monoclinic barium metaniobate (C2/m, no. 12) was studied in r2SCAN meta-GGA, where its maximum phonon wavenumber equals 882 cm⁻¹, its highest long-wavelength LO phonon frequency ωLO equals 882 cm⁻¹, its average phonon wavenumber equals 350 cm⁻¹, its Debye temp. (from avg. phonon frequency) equals 671 K, its maximum phonon gap equals 0 cm⁻¹ and its zero-point energy equals 65.0 meV per atom.

Within r2SCAN+rVV10, monoclinic Cs3InO3 (P2_1/c, no. 14) is found to have a 1D u_rms(Cs) at 298 K of 0.142 Å, a 1D u_rms(In) at 298 K of 0.111 Å and a 1D u_rms(O) at 298 K of 0.152 Å.